Simulation summary

Crystal & Symmetry & System & Method & Magnetization M [μ_B/atom] \\
\hline
BaCu3O4 & Cmmm, #65 & [001] axis strained uniaxially by +1.5% & BEEF-vdW & 0.10 \\